Calculated properties

DFT-PBEsol gives the (010) face of W₂GeSi₃ (No. 38) (film thickness 4.6 Å) an E_vac − EF of 4.72 eV. DFT-PBEsol gives the (100) face of ThPd₂Si₂ (No. 139) (film thickness 10.4 Å) an E_vac − EF of 4.19 eV. MS2 gives a nanosheet of TaWS₄ (No. 8) (2-layer slab) an E_vac − EF of 5.82 eV. DFT-PBE gives the (112̄0) face of ZrTi₃N₄ (No. 166) (film thickness 7.7 Å) an E_vac − EF of 2.89 eV. vdW-DF-cx gives the (100) surface of CoNi3Si4 (P21/m) (7.7 Å film) an E_vac − EF of 5.15 eV. DFT-r2SCAN predicts that the (100) face of LaRhGe₃ (No. 107) (film thickness 4.5 Å) has an E_vac − EF of 4.29 eV. DFT-PBE gives the (010) face of TiTaAl₄ (No. 38) (film thickness 7.9 Å) an E_vac − EF of 4.34 eV. DFT-PBE predicts that the (110) face of HfTi₂N₂O (No. 107) (film thickness 4.3 Å) has an E_vac − EF of 2.34 eV. DFT-PBEsol gives neutral W on the P site in a sheet of WPCl (supercell size: 36 atoms) (remark: doubtful) an E_vac − EF of 5.42 eV. DFT-PBEsol predicts that the (100) face of CoNiGeSi (No. 4) (film thickness 4.6 Å) has an E_vac − EF of 4.86 eV. DFT-r2SCAN gives the (100) face of löllingite (FeAs₂) (film thickness 5.2 Å) an E_vac − EF of 5.18 eV. DFT-PBEsol gives the (100) face of YTiGe (No. 129) (film thickness 4.0 Å) an E_vac − EF of 3.23 eV. DFT-PBE predicts that the (110) face of FeCoPd₂ (No. 47) (film thickness 6.6 Å) has an E_vac − EF of 4.84 eV. DFT-HSE06 predicts that an As substitutional on Te (next to 3 Bi and 3 Sb) in a sheet of GeBiSbTe₄ (25% As substitution) (remark: doubtful) has an E_vac − EF of 5.43 eV. RPBE gives the (0001) face of CoIr₂ (No. 164) (film thickness 12.7 Å) an E_vac − EF of 5.24 eV. DFT-PBE gives the (100) face of TiNbO₄ (No. 119) (film thickness 7.9 Å) an E_vac − EF of 3.80 eV. WC predicts that the (112̄0) face of NbVN₂ (No. 156) (film thickness 4.7 Å) has an E_vac − EF of 3.47 eV. DFT-PBE predicts that the (110) face of CuInAl (No. 69) (film thickness 6.6 Å) has an E_vac − EF of 4.00 eV. DFT-r2SCAN predicts that the (100) face of C49-TiSi₂ (film thickness 5.3 Å) has an E_vac − EF of 4.34 eV. Measurements on TiSi2 (Fddd) find a work function of 3.95 eV. DFT-PBE gives a slab model of the (110) surface of RuNiAl₂ (approximately 10 Å thick, with Si on the outermost Al sites) an E_vac − EF of 4.88 eV. DFT-PBEsol predicts that the (100) surface of BaNiS2 (P4/nmm) (6.6 Å film) has an E_vac − EF of 4.01 eV. DFT-PBEsol predicts that the (112̄0) face of ThCd₂ (No. 191) (film thickness 7.5 Å) has an E_vac − EF of 4.03 eV. rev-vdW-DF2 gives the (001) face of HfZrN₂ (No. 141) (film thickness 6.8 Å) an E_vac − EF of 2.61 eV. DFT-PBEsol predicts that the (010) surface of PtNiGe2 (P21/m) (7.2 Å film) has an E_vac − EF of 4.74 eV. DFT-r2SCAN predicts that the (001) face of CrB-type TaB (film thickness 9.4 Å) has an E_vac − EF of 3.58 eV. In the lab, TaB (Cmcm) shows a work function of 2.89 eV. DFT-PBEsol predicts that the (101̄0) face of V₂WC₃ (No. 190) (film thickness 4.3 Å) has an E_vac − EF of 4.29 eV. WC gives a sheet of Hf2Sn2Te3SSe4 (remark: doubtful) an E_vac − EF of 5.69 eV. r²SCAN+rVV10 predicts that the (010) surface of Ta4WTiC6 (C2/m) (4.7 Å film) has an E_vac − EF of 4.24 eV. DFT (LDA) gives the (11-20) surface of Zr4C3N (R-3m) (6.6 Å film) an E_vac − EF of 3.43 eV. DFT-PBE gives the (101) face of ZnZr₂ (No. 139) (film thickness 15.8 Å) an E_vac − EF of 3.38 eV. DFT-PBE predicts that the (110) face of LiAg₂Ge (No. 225) (film thickness 6.8 Å) has an E_vac − EF of 4.18 eV. DFT-PBEsol gives the (110) face of TiNbGe₄ (No. 22) (film thickness 4.4 Å) an E_vac − EF of 4.23 eV.